We ran r²SCAN on FePdOTe [P4/nmm] (remark: metallic, and in good metals electrons carry most of the heat) and found that its bulk/shear modulus ratio is 3.31, its longitudinal speed of sound is 3.98 km s⁻¹, its shear-wave speed cs is 1.85 km s⁻¹, its average speed of sound is 2.08 km s⁻¹, its characteristic Debye temperature Θ is 241 K and its minimum phonon thermal conductivity is 0.65 W/(m K). When BiCrHfO6 [No. 102] is calculated with r²SCAN+U, the bulk/shear modulus ratio is 2.10, the longitudinal speed of sound is 6.25 km s⁻¹, the shear-wave speed cs is 3.37 km s⁻¹, the average speed of sound is 3.76 km s⁻¹, the characteristic Debye temperature Θ is 488 K and the minimum phonon thermal conductivity is 1.4 W/(m K). We ran r²SCAN on Y3HfFe8 [R3m] (remark: metallic, and in good metals electrons carry most of the heat) and found that its bulk/shear modulus ratio is 2.29, its longitudinal speed of sound is 4.82 km s⁻¹, its shear-wave speed cs is 2.53 km s⁻¹, its average speed of sound is 2.83 km s⁻¹, its characteristic Debye temperature Θ is 334 K and its minimum phonon thermal conductivity is 0.87 W/(m K). When Y4S3 [No. 12] is calculated with r²SCAN (remark: metallic, and in good metals electrons carry most of the heat), the bulk/shear modulus ratio is 1.84, the longitudinal speed of sound is 5.54 km s⁻¹, the shear-wave speed cs is 3.11 km s⁻¹, the average speed of sound is 3.46 km s⁻¹, the characteristic Debye temperature Θ is 361 K and the minimum phonon thermal conductivity is 0.80 W/(m K). We ran r²SCAN+rVV10 on Ca5Bi3 [No. 193] (remark: metallic, and in good metals electrons carry most of the heat) and found that its bulk/shear modulus ratio is 1.39, its longitudinal speed of sound is 3.67 km s⁻¹, its shear-wave speed cs is 2.22 km s⁻¹, its average speed of sound is 2.46 km s⁻¹, its characteristic Debye temperature Θ is 230 K and its minimum phonon thermal conductivity is 0.45 W/(m K). We ran r²SCAN+rVV10 on C13H16F3NO [No. 2] and found that its bulk/shear modulus ratio is 2.94, its longitudinal speed of sound is 3.16 km s⁻¹, its shear-wave speed cs is 1.53 km s⁻¹, its average speed of sound is 1.72 km s⁻¹, its characteristic Debye temperature Θ is 244 K and its minimum phonon thermal conductivity is 0.79 W/(m K). We ran r²SCAN on CaYPdPt [No. 216] (remark: metallic, and in good metals electrons carry most of the heat) and found that its bulk/shear modulus ratio is 2.61, its longitudinal speed of sound is 4.01 km s⁻¹, its shear-wave speed cs is 2.02 km s⁻¹, its average speed of sound is 2.26 km s⁻¹, its characteristic Debye temperature Θ is 244 K and its minimum phonon thermal conductivity is 0.59 W/(m K). We ran r²SCAN on Y6C2O2N [C2/m] (remark: metallic, and in good metals electrons carry most of the heat) and found that its bulk/shear modulus ratio is 1.43, its longitudinal speed of sound is 6.56 km s⁻¹, its shear-wave speed cs is 3.95 km s⁻¹, its average speed of sound is 4.37 km s⁻¹, its characteristic Debye temperature Θ is 508 K and its minimum phonon thermal conductivity is 1.2 W/(m K). When Ba6Mg7H26 [No. 71] is calculated with r²SCAN, the bulk/shear modulus ratio is 1.45, the longitudinal speed of sound is 4.80 km s⁻¹, the shear-wave speed cs is 2.88 km s⁻¹, the average speed of sound is 3.19 km s⁻¹, the characteristic Debye temperature Θ is 402 K and the minimum phonon thermal conductivity is 1.1 W/(m K). When ErCo3B2 [No. 191] is calculated with r²SCAN (remark: metallic, and in good metals electrons carry most of the heat), the bulk/shear modulus ratio is 1.52, the longitudinal speed of sound is 6.51 km s⁻¹, the shear-wave speed cs is 3.86 km s⁻¹, the average speed of sound is 4.27 km s⁻¹, the characteristic Debye temperature Θ is 580 K and the minimum phonon thermal conductivity is 1.6 W/(m K). We ran r²SCAN on Y4Cu3O4S4 [No. 121] (remark: metallic, and in good metals electrons carry most of the heat) and found that its bulk/shear modulus ratio is 2.18, its longitudinal speed of sound is 5.30 km s⁻¹, its shear-wave speed cs is 2.83 km s⁻¹, its average speed of sound is 3.16 km s⁻¹, its characteristic Debye temperature Θ is 374 K and its minimum phonon thermal conductivity is 0.96 W/(m K). We ran r²SCAN on Nb5Si3P [No. 193] (remark: metallic, and in good metals electrons carry most of the heat) and found that its bulk/shear modulus ratio is 2.29, its longitudinal speed of sound is 6.66 km s⁻¹, its shear-wave speed cs is 3.50 km s⁻¹, its average speed of sound is 3.91 km s⁻¹, its characteristic Debye temperature Θ is 466 K and its minimum phonon thermal conductivity is 1.2 W/(m K). When Y2RhSi3 [No. 191] is calculated with r²SCAN (remark: metallic, and in good metals electrons carry most of the heat), the bulk/shear modulus ratio is 1.61, the longitudinal speed of sound is 6.20 km s⁻¹, the shear-wave speed cs is 3.62 km s⁻¹, the average speed of sound is 4.01 km s⁻¹, the characteristic Debye temperature Θ is 446 K and the minimum phonon thermal conductivity is 1.0 W/(m K). We ran r²SCAN on SrAl2Si2 [P-3m1] (remark: metallic, and in good metals electrons carry most of the heat) and found that its bulk/shear modulus ratio is 1.42, its longitudinal speed of sound is 6.52 km s⁻¹, its shear-wave speed cs is 3.93 km s⁻¹, its average speed of sound is 4.35 km s⁻¹, its characteristic Debye temperature Θ is 457 K and its minimum phonon thermal conductivity is 1.0 W/(m K). When In3Ga8Al3 [No. 71] is calculated with r²SCAN (remark: metallic, and in good metals electrons carry most of the heat), the bulk/shear modulus ratio is 4.39, the longitudinal speed of sound is 3.53 km s⁻¹, the shear-wave speed cs is 1.47 km s⁻¹, the average speed of sound is 1.67 km s⁻¹, the characteristic Debye temperature Θ is 184 K and the minimum phonon thermal conductivity is 0.50 W/(m K). We ran r²SCAN on LiBiF6 [R-3] and found that its bulk/shear modulus ratio is 1.06, its longitudinal speed of sound is 2.95 km s⁻¹, its shear-wave speed cs is 1.91 km s⁻¹, its average speed of sound is 2.09 km s⁻¹, its characteristic Debye temperature Θ is 264 K and its minimum phonon thermal conductivity is 0.67 W/(m K). When InMo3Se3 [P63/m] is calculated with r²SCAN (remark: metallic, and in good metals electrons carry most of the heat), the bulk/shear modulus ratio is 1.96, the longitudinal speed of sound is 3.17 km s⁻¹, the shear-wave speed cs is 1.75 km s⁻¹, the average speed of sound is 1.95 km s⁻¹, the characteristic Debye temperature Θ is 204 K and the minimum phonon thermal conductivity is 0.46 W/(m K). We ran r²SCAN+rVV10 on Ba2PdAgSb2 [P-6m2] (remark: metallic, and in good metals electrons carry most of the heat) and found that its bulk/shear modulus ratio is 2.02, its longitudinal speed of sound is 3.61 km s⁻¹, its shear-wave speed cs is 1.97 km s⁻¹, its average speed of sound is 2.20 km s⁻¹, its characteristic Debye temperature Θ is 210 K and its minimum phonon thermal conductivity is 0.43 W/(m K). When C16H24N6O8 [No. 2] is calculated with r²SCAN+rVV10, the bulk/shear modulus ratio is 3.07, the longitudinal speed of sound is 5.21 km s⁻¹, the shear-wave speed cs is 2.48 km s⁻¹, the average speed of sound is 2.79 km s⁻¹, the characteristic Debye temperature Θ is 410 K and the minimum phonon thermal conductivity is 1.4 W/(m K). When Ag3Zn2Ga6 [No. 166] is calculated with r²SCAN (remark: metallic, and in good metals electrons carry most of the heat), the bulk/shear modulus ratio is 4.87, the longitudinal speed of sound is 3.54 km s⁻¹, the shear-wave speed cs is 1.42 km s⁻¹, the average speed of sound is 1.61 km s⁻¹, the characteristic Debye temperature Θ is 187 K and the minimum phonon thermal conductivity is 0.54 W/(m K). We ran r²SCAN on K2Na3InO4 [Pnnm] and found that its bulk/shear modulus ratio is 1.96, its longitudinal speed of sound is 5.01 km s⁻¹, its shear-wave speed cs is 2.76 km s⁻¹, its average speed of sound is 3.08 km s⁻¹, its characteristic Debye temperature Θ is 360 K and its minimum phonon thermal conductivity is 0.90 W/(m K). We ran r²SCAN on Sr3Si8P14 [No. 14] and found that its bulk/shear modulus ratio is 1.47, its longitudinal speed of sound is 6.16 km s⁻¹, its shear-wave speed cs is 3.68 km s⁻¹, its average speed of sound is 4.07 km s⁻¹, its characteristic Debye temperature Θ is 435 K and its minimum phonon thermal conductivity is 0.97 W/(m K). We ran r²SCAN on CaMg8Cu4 [No. 139] (remark: metallic, and in good metals electrons carry most of the heat) and found that its bulk/shear modulus ratio is 2.12, its longitudinal speed of sound is 5.20 km s⁻¹, its shear-wave speed cs is 2.80 km s⁻¹, its average speed of sound is 3.12 km s⁻¹, its characteristic Debye temperature Θ is 350 K and its minimum phonon thermal conductivity is 0.85 W/(m K). We ran r²SCAN on ScGaAl [No. 62] (remark: metallic, and in good metals electrons carry most of the heat) and found that its bulk/shear modulus ratio is 1.60, its longitudinal speed of sound is 6.21 km s⁻¹, its shear-wave speed cs is 3.63 km s⁻¹, its average speed of sound is 4.02 km s⁻¹, its characteristic Debye temperature Θ is 457 K and its minimum phonon thermal conductivity is 1.1 W/(m K).